First-principles data

| crystal | case | theory | remark | E_vac − E_CBM [eV] |
|---|---|---|---|---|
| SnSb2Te4 | 2D sheet | revPBE+D3 | - | 3.93 |
| GeSe (germanium selenide) | 2D sheet, +2% biaxial strain in its plane | DFT-PBEsol | - | 3.57 |
| CdCl2 (cadmium chloride) | 2D sheet | DFT (LDA) | - | 4.29 |
| NiV2O6 (nickel metavanadate) | 2D sheet, +1% biaxial strain in its plane | DFT-PBEsol | - | 5.33 |
| GeSb2Se2Te2 | 2D sheet | rev-vdW-DF2 | doubtful | 4.28 |
| BiSbSe3 | 2D sheet, -1% uniaxial strain along a shortest lattice vector | r²SCAN+D3(BJ) | doubtful | 4.95 |
| BiSbI6 | 2D sheet, +1.6% biaxial strain in its plane | DFT-r2SCAN | - | 4.03 |
| TiSeTe | 2D sheet | DFT-PBE | doubtful | 5.13 |
| P2Te2Se | 2D sheet | DFT-HSE06 | - | 3.72 |
| HfS2 (hafnium disulfide) | 2D sheet | HSE06@PBE | - | 4.73 |
| Bi2S3 (bismuth sulfide) | 2D sheet, +3.6% biaxial strain in its plane | HSE06@PBE | - | 5.53 |
| Sb2Te3 (antimony telluride) | 2D sheet | HSE06@PBE | - | 3.81 |
| BiSbS3 | 2D sheet, +1.5% uniaxial strain in its plane, at right angles to a shortest lattice vector | DFT-PBEsol | doubtful | 5.36 |
| GeSb2Te4 (GST124) | 2D sheet, on the lattice of SnSb2Te4 | DFT-HSE06 | - | 4.24 |
| GaN (gallium nitride) | 2D sheet | HSE06@PBE | - | 2.80 |
| ordered W0.5Mo0.5SSe | 2D sheet, +0.8% biaxial strain in its plane | DFT-HSE06 | doubtful | 3.74 |
| ordered Hg0.5Zn0.5Br2 | 2D sheet | DFT-PBEsol | - | 4.76 |
| Sn3S4Se2 | 2D sheet, +1.5% uniaxial strain in its plane, at right angles to a shortest lattice vector, other dimensions held | DFT-PBEsol | - | 5.28 |
| Mg2SnBr6 | 2D sheet, -1.6% biaxial strain in its plane | r²SCAN+rVV10 | - | 3.27 |
| ordered Hf0.75Zr0.25SeTe | 2D sheet, +1.5% biaxial strain in its plane | DFT-PBEsol | - | 4.85 |
| PbPS3 | 2D sheet, +1% biaxial strain in its plane | LAK | - | 4.00 |
| SnPt2S6 | 2D sheet, on the lattice of SnPt2Se6 | DFT-PBE | - | 4.87 |
| Al4TeSe2S | sheet | PBEsol+D3 | doubtful | 3.90 |
| ordered GeSe0.5S0.5 | 2D sheet | DFT (LDA) | - | 3.52 |
| GeS (germanium monosulfide) | 2D sheet, +1.6% uniaxial strain in its plane, at right angles to a shortest lattice vector | DFT (LDA) | - | 3.84 |
| ordered In0.5Ga0.5Se | 2D sheet | DFT-HSE06 | doubtful | 4.23 |
| PdPtSe2S2 | 2D sheet, +1.5% uniaxial strain along a shortest lattice vector | DFT-PBEsol | - | 4.21 |
| BiCl3 (bismuth chloride) | 2D sheet | WC | - | 4.34 |
| Bi2SeTe2 | 2D sheet | HSEsol | - | 4.54 |
| MoSSe | 2D sheet | LAK | doubtful | 3.95 |
| ordered W0.5Mo0.5O3 | 2D sheet | DFT-PBEsol | doubtful | 7.08 |
| ordered SnSe0.5Te0.5 | 2D sheet | DFT (LDA) | - | 3.98 |